Calculated properties

Mg2Zn5S6Se in R3m, In substituting for Zn (site 5 of 5), 1 in 15 by r2SCAN+D3(BJ) (remark: doubtful: it includes the strain energy of another functional's geometry) → substitution energy E_sub 1.80 eV
In3NP2 in I-4m2, Ga-on-In substitution (GaIn) (next to 2 N and 2 P), 1 in 15 by DFT (r2SCAN) → substitution energy E_sub -0.24 eV
BiAg3Se4 in Pmn2_1, As-on-Se substitution (AsSe) (site 1 of 3), 1 in 16 by DFT-LDA → near-Fermi-level density of states (DOS, window half-width ≈ 0.4 eV) 0.588 states/eV per atom
A15 Ti3Ir in Pm-3n, Mg substituting for Ir, 1 in 8 by PET-OMat-S (machine-learned potential) → substitution energy E_sub 3.38 eV
TiPd2O6 in P-31m by SG4 → calculated band-gap energy 0.76 eV
In2Bi2Sb2Te9 in C2/m by SOGGA (remark: doubtful: it includes the strain energy of another functional's geometry) → enthalpy of formation -0.17 eV per atom
Ru5WSc4 in P4/mmm, neutral W on the Ru site (WRu) (site 1 of 3), 40-atom cell, from the pure elements by DFT (PBEsol) → ΔE_f 2.73 eV
W3Se2Te4 in P-6m2, Br-on-Se substitution (BrSe), 1 in 8 by rVV10 (remark: doubtful) → net magnetic moment of the simulation cell (spin only) 0.115 μB, max. atomic spin moment m_s 0.032 μB
Ga2TeSe in P63mc, sheet, 1 layer by DFT-LDA → electron effective mass 0.15 m_e
WNi2Co in Ama2 by MACE-MPA-0 (machine-learned potential) → θ_D from the mean sound velocity 438.4 K
Zn3MgCa2 in R-3m by DFT (PBEsol) → near-Fermi-level density of states (DOS, window half-width ≈ 0.4 eV) 0.588 states/eV per atom
V3Ti2Si4 (010) in P2_1/c, 12.8 Å film by DFT (r2SCAN) → average nearest-neighbor distance 2.435 Å, distance between the top and bottom atomic planes of the slab 11.75 Å, smallest interatomic separation 2.339 Å
Sc5Si3 in P6_3/mcm, Ca-on-Sc substitution (CaSc) (8-fold site), 1 in 30 by DFT (r2SCAN) → a-axis lattice constant 7.906 Å, cell length c 5.870 Å, average distance from the impurity site to the 8 nearest atoms 2.935 Å, relative change in volume per atom 1.103 %
Al2Ru3Si in P2/m by PBEsol+DMFT → max. long-lived d moment (PM state) 0.099 μB, instantaneous d-shell moment (maximum over sites) 1.402 μB, quasiparticle mass renormalisation 1.149
Sr3Bi2O in Cmcm, (110) surface, 3.8 Å film by DFT (r2SCAN) → surface formation energy 0.59 J m⁻²
AlGaNa2O4 in I-4 by DFT (PBEsol) → electron effective mass 0.38 m_e
Sc4P2SeS in C2/c by SG4 → near-Fermi-level density of states (DOS, window half-width ≈ 0.4 eV) 0.371 states/eV per atom
KTl in Cmce, neutral K vacancy (next to 4 K and 6 Tl), 24-atom cell by HISS → calculated gap between the highest occupied and lowest unoccupied levels 0.000 eV, net magnetic moment of the simulation cell (spin only) 1 μB, max. atomic spin moment m_s 0.063 μB
Co3FeSc4 in I4/mmm by DFT (r2SCAN) → a-axis lattice constant 4.380 Å, cell length c 12.38 Å
Pd2SeS in P4_2 by DFT (PBEsol) → near-Fermi-level density of states (DOS, window half-width ≈ 0.4 eV) 0.383 states/eV per atom, ΔH_mix relative to PdSe (P42/m) and PdS (P42/m) 24.91 meV/atom
Ni2Ru4Sc3Hf3 in I4/mmm by vdW-DF2 → enthalpy of formation -0.72 eV per atom
TmPt3 in Pm-3m, (111) surface, 4.7 Å film by PBEsol+SOC → surface formation energy 1.58 J m⁻²
NiIrSe4 in C2/m, free-standing 2D crystal, 2 layers by r2SCAN+D3(BJ) → calculated band-gap energy 0.00 eV
Sc5As4S in I4/m, (110) surface, 12.0 Å film by r2SCAN+SOC → WF 3.90 eV